Calculated properties

formula; space group; case; functional; result; measured
CmPt2; Fd-3m; -; N12; volume 18.8 Å³/atom; -
carbon dioxide phase III; -; -; HSE06+D3; "lattice constant a 5.579 Å; lattice constant b 4.975 Å; density 1.605 g/cm³; mean distance to the nearest neighbour 1.162 Å; shortest distance from C to its first shell of neighbours 1.162 Å; longest distance from C to its first shell of neighbours 1.162 Å"; CO2 (solid, Pa-3): density 1.627 g/cm³ (143 K)
PbCdCl6; R-3; -; DFT-PBEsol; volume 25.4 Å³/atom; -
Sn2TiNbSe8; C2/m; -; DFT-PBEsol; density of states within about 0.4 eV of the Fermi level 0.446 states/eV per atom; -
VClBr3; Pmn2_1; under an applied pressure of 1.5 GPa; DFT (LDA); "density of states within about 0.2 eV of the Fermi level 0.895 states/eV per atom; spin polarisation near the Fermi level 100 %; largest spin moment on one atom 1.045 μB"; -
MnLa2ZnO6; R-3; -; DFT (r2SCAN); net magnetic moment 0.30 μB/atom; -
ReTi2S2Se4; P3m1; -; rev-vdW-DF2; formation energy -0.79 eV/atom; -
Pt3ZrSSe7; Cm; -; rev-vdW-DF2; volume 21.9 Å³/atom; -